First-principles data

According to RPBE, diffusion of the pair of substitutional Si and a vacancy on Ru sites along the Σ5 (210)[001] symmetric tilt grain boundary in CsCl-type RuAl (remark: not checked against measurements; a path might leave an antisite behind) has a migration barrier along [1-20] of 5.12 eV, a minimum migration barrier over directions, relative to the bulk value of -0.16 eV and a migration barrier in the easiest direction minus the bulk's, plus the segregation energy of -2.90 eV. According to PBEsol on r2SCAN geometries, Ta diffusion by exchange with a vacancy in RhAl in Pm-3m, cubic (Rh-site substitutional–vacancy pair, vacancy also on the Rh site) (remark: not checked against measurements; an upper bound; activation energies built on it missed their lab check) has a migration energy for three-dimensional diffusion of 3.61 eV and a peak energy of the highest impurity–vacancy exchange step, measured from the most strongly bound impurity–vacancy pair of 2.85 eV. According to RPBE on r2SCAN geometries, Ir diffusion by exchange with a vacancy in TiSi in Pnma, orthorhombic (Ti-site substitution plus Ti vacancy, b < c < a cell convention) (remark: not checked against measurements; activation energies built on it missed their lab check) has a migration energy along [010] of 3.08 eV and an upper limit on the migration energy for diffusion in all three dimensions of 3.48 eV. According to DFT-PBEsol, diffusion of the N vacancy along the Σ5 (310)[001] symmetric tilt grain boundary in rock-salt TiN (remark: not checked against measurements) has a migration barrier along [001] of 2.55 eV, a migration barrier along [1-30] of 2.41 eV, a minimum migration barrier over directions, relative to the bulk value of -1.30 eV and a migration barrier in the easiest direction minus the bulk's, plus the segregation energy of -1.67 eV.